HSE06 hybrid DFT predicts that an O vacancy near the interface of orthorhombic HfO2(100) on amorphous Al2O3 (o-HfO2, d = 4.6 Å from interface 2, 3 Hf neighbours) (remark: one site in one model; a metastable level; this method missed its lab check; includes rebonding) has a vertical transition level εv(-1 → -2) above the orthorhombic HfO2 valence band maximum of 6.15 eV, a structural relaxation energy after vertical charging, q = -1 to q = -2 of 1.01 eV, a vertical transition level εv(-2 → -1) above the orthorhombic HfO2 valence band maximum of 4.17 eV, a structural relaxation energy after vertical charging, q = -2 to q = -1 of 0.97 eV and a 1D configuration coordinate offset ΔQ, charge states -1/-2 of 7.6 amu^½ Å.